Simulation summary

Sc3Ni4As4 (scandium nickel arsenide) in Immm was studied in DFT (r2SCAN), where its elastic tensor component C44 equals 78.2 GPa, its elastic tensor component C55 equals 67.8 GPa and its elastic tensor component C66 equals 84.7 GPa.

Within DFT (r2SCAN), NdScSi (neodymium scandium silicide) in I4/mmm is found to have a Nd 5d partial density of states at the Fermi level per eV per Nd atom of 0.50, a Sc 3d partial density of states at the Fermi level per eV per Sc atom of 0.80 and a Si 3p partial density of states at the Fermi level per eV per Si atom of 0.10.

Zr2Zn2InAl in P-6m2 was studied in DFT (r2SCAN), where its optical absorption per unit volume of a small spherical particle in water between 400 and 700 nm equals 13 μm²/μm³ and its optical absorption per unit volume of a small spherical particle in water between 700 and 1350 nm equals 5.1 μm²/μm³.

Within r2SCAN+U, Ag2CuF6 (silver copper fluoride) in P21/c is found to have a heat of formation of -1.50 eV per atom.

LiAgPa2O6 (lithium silver protactinium oxide) in R3 was studied in DFT (r2SCAN), where its Li-site Vzz equals 0.136 ×10²¹ V/m², its Li-site field-gradient asymmetry parameter equals 0.00, its Li quadrupolar coupling constant CQ (absolute value) equals 0.132 MHz, its Li NQR frequency ν_NQR (highest line) equals 0.066 MHz, its Ag-site Vzz equals 15.3 ×10²¹ V/m² and its Ag-site field-gradient asymmetry parameter equals 0.00.

HfFeGe2 (hafnium iron germanide) in P4/nmm was studied in DFT (r2SCAN), where its Fe-site μ_spin magnitude (incl. SOC) equals 2.87 μB.

the La-Y-Ni-Ga compound LaY2Ni4Ga2 in C2/m was studied in DFT (r2SCAN), where its ε″ (interband, 0.5 eV) equals 76, its ε″ (interband, 0.75 eV) equals 46, its ε″ (interband, 1 eV) equals 33, its ε″ (interband, 1.25 eV) equals 27, its ε″ (interband, 1.5 eV) equals 21 and its ε″ (interband, 2 eV) equals 18.

Within DFT (r2SCAN), MgNi2RuC (magnesium nickel ruthenium carbide) in P4/mmm is found to have a modulus of rigidity of 104 GPa, a Young's modulus (Y) of 266 GPa, a Poisson coefficient of 0.28, a density of 7.34 g/cm3, a bulk modulus (K) of 204 GPa and a universal elastic anisotropy index of 0.49.

Co2GaInMn2Ni2 in P-4m2 was studied in DFT (r2SCAN), where its density of states at the Fermi level equals 0.29 per eV per atom.

Within DFT (r2SCAN), Au6GaGe (gold gallium germanide) in P-1 is found to have an unscreened Drude plasma frequency ħω_p of 6.20 eV, a minimum unscreened plasma energy over polarizations of 6.02 eV, a Q_LSP (−ε′/ε″) at 633 nm of 0.54, a percentage of solar radiation absorbed by an opaque slab of 30 %, a luminous transmittance of a 10 nm thick film of 19 % and a hyperbolic window width of 0.00 eV.

the La-Pt compound La2Pt3 in Fdd2 was studied in DFT (r2SCAN), where its cell volume per atom equals 22.4 Å³ per atom.

Within r2SCAN+U+rVV10, Rb2WBr2Cl4 in I4/mmm is found to have a modulus of rigidity of 9.6 GPa, a Young's modulus (Y) of 24.5 GPa, a Poisson coefficient of 0.27, a density of 4.18 g/cm3, a bulk modulus (K) of 17.6 GPa and a universal elastic anisotropy index of 0.45.

Li4Am(BO3)2 in P42/mnm was studied in r2SCAN shifted to the HSE06 gap, where its RI at 589 nm (polarization ⊥ c) equals 1.81 and its c-axis refractive index at 589 nm equals 0.49.

Rb5OsO6 (rubidium osmium oxide) in C2/m was studied in r2SCAN shifted to the HSE06 gap, where its refractive index at 589 nm for light polarized at 37° to a equals 1.50, its real part of the refractive index at 589 nm with the electric field 44° off the b axis equals 1.79 and its refractive index at 589 nm for light polarized at 53° to a equals 1.91.

Within DFT (r2SCAN), LaTaO4 (lanthanum tantalum oxide) in Pbca is found to have a density of 7.67 g/cm3.

AmBNaO3 in C2/m was studied in hybrid DFT (HSE06), where its theoretical direct band gap equals 0.90 eV.

Na2Hg3S4 (sodium mercury sulfide) in Pbca was studied in r2SCAN + spin-orbit coupling, where its hole-band spin splitting equals 0.00 meV, its k-linear spin-splitting coefficient of the valence band equals 0.00 eV Å, its magnitude of the conduction-band spin splitting equals 0.00 meV and its k-linear conduction-band spin-splitting coefficient equals 0.00 eV Å.

Within DFT (r2SCAN), the La-Rh-Ir compound La2Rh2Ir5 in R-3m is found to have a ρλ along the worst axis of 23.5 ×10⁻¹⁶ Ω m².

Sc2IrPd in P4/mmm was studied in DFT (r2SCAN), where its N(EF) including spin-orbit coupling equals 0.41 per eV per atom.

the Ti-Cu-Zn compound TiCuZn2 in F-43m was studied in DFT (r2SCAN), where its density of states at the Fermi level equals 0.44 per eV per atom.

(NH4)2PO3F·H2O in P21/c was studied in r2SCAN+rVV10 shifted to the HSE06 gap, where its RI (long-wavelength limit) equals 1.46, its electronic contribution to the dielectric constant equals 2.14, its n(589 nm) equals 1.47, its zero-frequency electronic birefringence Δn(0) equals 0.009, its Δn at 589 nm equals 0.009 and its reciprocal dispersive power equals 84.

Cs2TlFeO4 (cesium thallium iron oxide) in I-4 was studied in r2SCAN+U, where its Néel point equals 46 K, its TMF equals 68 K, its θCW equals -124 K, its energy width of the spin-wave spectrum equals 9.9 meV, its maximum magnon velocity equals 6.2 km s⁻¹ and its velocity of the slowest spin waves equals 3.0 km s⁻¹.

Within r2SCAN+rVV10, CaBiCuSe3 (calcium bismuth copper selenide) in P21/m is found to have a splitting of the top two valence bands of 0.29 eV.

K3U2TiS6 (potassium uranium titanium sulfide) in C2/m was studied in DFT (r2SCAN), where its U-site μ_spin magnitude (incl. SOC) equals 2.20 μB, its Ti-site μ_spin magnitude (incl. SOC) equals 1.29 μB and its total spin moment (SOC included) equals 6.77 μB per formula unit.

Within DFT (r2SCAN), C6Mn22Si in Fm-3m is found to have a theoretical bandgap energy of 0.00 eV.

BaCr10S16 (barium chromium sulfide) in P-1 was studied in DFT (r2SCAN), where its dE_g/dP equals -33.1 meV/GPa, its theoretical volume deformation potential of the band gap aV equals 1.98 eV, its d ln μ/d ln V of the magnetic moment μ equals 0.32 and its bulk modulus (K) equals 59.8 GPa.

CaLaAu2 in P21/m was studied in DFT (r2SCAN), where its N(EF) including spin-orbit coupling equals 0.76 per eV per atom.

Within DFT (r2SCAN), the Ta-Rh-Cu compound Ta3Rh4Cu in Pmma is found to have a CIELAB lightness of 81, a redness (a*) of 0.00, a CIELAB yellow-blue coordinate b* of 3 and a C* of 3.

hemimorphite (Zn4Si2O7(OH)2·H2O) was studied in r2SCAN shifted to the HSE06 gap, where its n (E ∥ a, λ = 589 nm) equals 1.60, its nb(589 nm) equals 1.59 and its c-axis refractive index at 589 nm equals 1.62. In the lab, it shows a refractive index of 1.62 (hemimorphite, at 589 nm, mean index).

LaAc2NpO8 (lanthanum actinium neptunium oxide) in P2/m was studied in DFT (r2SCAN), where its average partial charge on lanthanum by Bader partitioning equals 2.17 e, its average partial charge on actinium by Bader partitioning equals 2.29 e, its average partial charge on neptunium by Bader partitioning equals 2.90 e and its average partial charge on oxygen by Bader partitioning equals -1.20 e.

Within DFT (r2SCAN), Li2Pd3P in R-3m is found to have an optical absorption per unit volume of a small spherical particle in water between 400 and 700 nm of 19 μm²/μm³ and an optical absorption per unit volume of a small spherical particle in water between 700 and 1350 nm of 11 μm²/μm³.

Within r2SCAN shifted to the HSE06 gap, KBeInF6 (potassium beryllium indium fluoride) in P21/m is found to have a RI (long-wavelength limit) of 1.46, an electronic contribution to the dielectric constant of 2.14, a n(589 nm) of 1.47, a zero-frequency electronic birefringence Δn(0) of 0.013, a Δn at 589 nm of 0.013 and a reciprocal dispersive power of 97.